First-principles data

[hybrid DFT (HSE06)] triclinic La6 Li2 O26 Si6 Y2 (P-1): theoretical direct band gap = 5.08 eV, theoretical band gap with SOC = 4.98 eV
[hybrid DFT (HSE06)] monoclinic Ba2 Ir1 K1 O6 (P21/c): theoretical direct band gap = 1.22 eV